According to r2SCAN+rVV10, a gain peak (mostly the symmetric C-H stretch of CH3 bonded to Si) in the infrared difference spectrum (after less before, reacting groups only, field normal to the surface, 20 cm-1 line width) of the step O-H* + SiMe3(NMe2) → O-SiMe3* + HNMe2 on dimerized Ge(100)-(2×1) slab with one Ge–OH and one Ge–H bond per dimer (all Ge–OH on the same side of the row) (1.3 nm² cell) (remark: the product may have lower forms) has a harm. freq. of 3013 1/cm.
At the r2SCAN+rVV10 level, the band of the Si-O stretch of O bonded to Hf and Si (mixed with the symmetric Hf-O stretch of O bonded to Hf and Si; motion of the slab's own bonds; the highest in wavenumber of 3 such; one mode per cell) at the reacting site after the step O-H* + (O)2HfCl2* → (O)3HfCl* + HCl (earlier: HfCl4 binds at O-H and loses Cl as HCl, then the grafted group loses Cl as HCl to another O-H) on amorphous SiO2 with 4.1 OH/nm² (1.5 nm² cell) (remark: such values missed their lab check in r2SCAN+rVV10; one small patch, and a learned potential made the glass; the product may have lower forms) shows a harm. freq. of 1096 1/cm and a harmonic wavenumber after deuteration (H → D) of 1096 1/cm.
According to RPBE at r2SCAN's lattice, a S substitutional on O next to interstitial H in baddeleyite-type HfO2 (charge -1, at a 3-fold site of O, C1 symmetry, local vibrational mode: the 3rd highest of 3) has a harm. freq. of 907 1/cm.
According to rev-vdW-DF2, the band of the O-H stretch of OH bonded to Al (2 modes per cell) on AlN(0001) surface with 75% of the surface Al sites terminated by OH and 25% by H2O (1.0 nm² cell) (remark: the slab has an unscreened polarization field) has an intensity-weighted harmonic frequency ΣI_iω_i/ΣI_i of 3654 1/cm.
At the DFT-r2SCAN level, interstitial H in zinc-blende AlAs (space group #216) (charge -1, C2v symmetry, local vibrational mode: the 2nd highest of 4) (remark: the cell may be too small) shows a harm. freq. of 1027 1/cm, a harmonic vibrational frequency (64-site supercell, single k-point) of 1017 1/cm and a harmonic wavenumber with deuterium substituted for the hydrogen atom of the defect of 732 1/cm.
According to rev-vdW-DF2, the band of the O-H stretch of hydrogen-bonded OH2 bonded to Ga (the 4th highest in wavenumber of 5 such; 2 modes per cell) on GaN(0001) surface with 75% of the surface Ga sites terminated by OH and 25% by H2O (1.0 nm² cell) (remark: the slab has an unscreened polarization field) has an intensity-weighted harmonic frequency ΣI_iω_i/ΣI_i of 2670 1/cm.
At the rev-vdW-DF2 level, the band of the twist of NH2 bonded to Hf and Si (mixed with the rock of NH2 bonded to Hf and Si; 2 modes per cell) at the reacting site after the step N-H* + Hf(OMe)4 → N-Hf(OMe)3* + MeOH on β-Si3N4(0001) with 6.0 NH2 and 6.0 NH per nm² (1.5 nm² cell) (remark: such values missed their lab check in r2SCAN+rVV10; the product may have lower forms) shows an intensity-weighted harmonic frequency ΣI_iω_i/ΣI_i of 930 1/cm.
According to RPBE at r2SCAN's lattice, substitutional B next to interstitial C in diamond cubic Si (space group #227) (charge +1, C3v symmetry, local vibrational mode: the highest of 2, mainly a stretch of C-B) (remark: the structure may be metastable in r2SCAN) has a harmonic vibrational frequency (64-site supercell, single k-point) of 1376 1/cm.
According to DFT-r2SCAN, an As vacancy next to interstitial H in CuAu-I ordered In0.5Ga0.5As (space group #115) (In and Ga in alternate (001) planes (the real alloy is mostly random), charge 0, Cs symmetry, local vibrational mode: the 3rd highest of 3, a bend or wag of H across its bond to Ga) (remark: the structure may be metastable in r2SCAN) has a harm. freq. of 491 1/cm, a harmonic vibrational frequency (64-site supercell, single k-point) of 519 1/cm and a harmonic wavenumber with deuterium substituted for the hydrogen atom of the defect of 355 1/cm.
At the ωB97X-D3(BJ) level, gaseous TaOF⁻ (doublet, anion of: fluorooxotantalum) shows a mode 1 harmonic frequency (3 modes sorted low to high) of 142 1/cm, a mode 2 harmonic frequency (3 modes sorted low to high) of 557 1/cm and a mode 3 harmonic frequency (3 modes sorted low to high) of 957 1/cm.
According to ωB97X-D3(BJ), gaseous ReH3⁺ (quartet, cation of: rhenium trihydride) has a mode 1 harmonic frequency (6 modes sorted low to high) of 329 1/cm, a mode 2 harmonic frequency (6 modes sorted low to high) of 376 1/cm, a mode 3 harmonic frequency (6 modes sorted low to high) of 378 1/cm, a mode 4 harmonic frequency (6 modes sorted low to high) of 2226 1/cm, a mode 5 harmonic frequency (6 modes sorted low to high) of 2226 1/cm and a mode 6 harmonic frequency (6 modes sorted low to high) of 2252 1/cm.
According to ωB97X-D3(BJ), gaseous FeOF2 (name: difluorooxoiron) has a mode 1 harmonic frequency (6 modes sorted low to high) of 157 1/cm, a mode 2 harmonic frequency (6 modes sorted low to high) of 203 1/cm, a mode 3 harmonic frequency (6 modes sorted low to high) of 229 1/cm, a mode 4 harmonic frequency (6 modes sorted low to high) of 651 1/cm, a mode 5 harmonic frequency (6 modes sorted low to high) of 786 1/cm and a mode 6 harmonic frequency (6 modes sorted low to high) of 976 1/cm.
At the RPBE at r2SCAN's lattice level, a Si substitutional on As next to interstitial H in cubic GaAs (charge 0, nearly C3v symmetry, local vibrational mode: the 3rd highest of 6, mainly a stretch of Ga-Si) shows a harmonic vibrational frequency (64-site supercell, single k-point) of 466 1/cm.
At the ωB97X-D3(BJ) level, gaseous ReH3 (name: rhenium trihydride) (remark: a ground state's spin is unsure) shows a mode 1 harmonic frequency (6 modes sorted low to high) of 183 1/cm, a mode 2 harmonic frequency (6 modes sorted low to high) of 409 1/cm, a mode 3 harmonic frequency (6 modes sorted low to high) of 590 1/cm, a mode 4 harmonic frequency (6 modes sorted low to high) of 1773 1/cm, a mode 5 harmonic frequency (6 modes sorted low to high) of 1992 1/cm and a mode 6 harmonic frequency (6 modes sorted low to high) of 2066 1/cm.
At the ωB97X-D3(BJ) level, gaseous GaF(OH)⁺ (singlet, cation of: fluoro(hydroxo)gallium) shows a mode 1 harmonic frequency (6 modes sorted low to high) of 172 1/cm, a mode 2 harmonic frequency (6 modes sorted low to high) of 188 1/cm, a mode 3 harmonic frequency (6 modes sorted low to high) of 727 1/cm, a mode 4 harmonic frequency (6 modes sorted low to high) of 830 1/cm, a mode 5 harmonic frequency (6 modes sorted low to high) of 942 1/cm and a mode 6 harmonic frequency (6 modes sorted low to high) of 3794 1/cm.
According to r2SCAN+rVV10, the band of the bend of OH bonded to three Mg and Mo (the higher in wavenumber of 2 such; one mode per cell) at the reacting site after the step O-H* + MoO2Cl2 → O-MoO2Cl* + HCl on hydroxylated MgO(111), with 13.1 bridging OH per nm² (0.9 nm² cell) (remark: such values missed their lab check in r2SCAN+rVV10; the product may have lower forms) has a harm. freq. of 857 1/cm and a harmonic wavenumber after deuteration (H → D) of 612 1/cm.